Computed values

Au₄InPd₅ in P4/mmm was studied in DFT-r2SCAN, where its field gradient Vzz (In) equals 2.00 ×10²¹ V/m², its field gradient's asymmetry (In) equals 0.00, its quadrupole coupling size (In) equals 37.4 MHz and its highest NQR line (In) equals 6.23 MHz.
In₄Ti₂Y in I4/mmm was studied in DFT-r2SCAN, where its field gradient Vzz (Y) equals 6.55 ×10²¹ V/m², its field gradient's asymmetry (Y) equals 0.00, its field gradient Vzz (Ti) equals -2.40 ×10²¹ V/m², its field gradient's asymmetry (Ti) equals 0.00, its quadrupole coupling size (Ti) equals 14.3 MHz and its highest NQR line (Ti) equals 3.07 MHz.